PBEsol on HSE06 geometries predicts that a N-on-O substitution next to a N-on-O substitution in α-alumina (charge +2, spin 1, about C1 symmetry, nucleus: Al with 4 O at 1.74 to 2.08 Å and 2 N at 1.94 to 2.08 Å, 1.94 Å from the atom with the most spin) has a ²⁷Al C_Q of 6.80 MHz and a net unpaired spin inside the atomic Voronoi polyhedron of 0.047 electrons.

r2SCAN on HSE06 geometries gives N on the Al site in wurtzite aluminum nitride (charge -1, spin 1/2, about Cs symmetry, nucleus: Al with 4 N at 1.87 to 1.95 Å, 2.33 Å from the atom with the most spin, mean of 2 alike) a ²⁷Al C_Q of 4.91 MHz and a net unpaired spin inside the atomic Voronoi polyhedron of 0.015 electrons.

PBEsol on HSE06 geometries predicts that an Al-on-Hf substitution in HZO (HfZrO4) [Pc] (polar orthorhombic phase, Hf and Zr in alternate (001) planes, charge +1, spin 1, about C1 symmetry, nucleus: Al with 5 O at 1.84 to 1.94 Å, part of the defect, 1.94 Å from the atom with the most spin) (remark: a lower, rearranged state exists) has a ²⁷Al C_Q of 4.95 MHz and a net unpaired spin inside the atomic Voronoi polyhedron of -0.008 electrons.

HSE06 gives Al on Si's site next to interstitial C in diamond cubic Si [Fd-3m] (charge 0, spin 1/2, about C2v symmetry, nucleus: Al with 1 C at 1.88 Å and 2 Si at 2.35 Å, part of the defect, 1.88 Å from the atom with the most spin) a ²⁷Al C_Q of 36.4 MHz, a η_EFG of 0.04, a net unpaired spin inside the atomic Voronoi polyhedron of 0.006 electrons, a l = 0 projected spin population in the atom's PAW sphere of -0.004 electrons, a p-projected spin magnetization within the atom's PAW sphere of -0.006 electrons and a d-projected spin magnetization within the atom's PAW sphere of 0.011 electrons.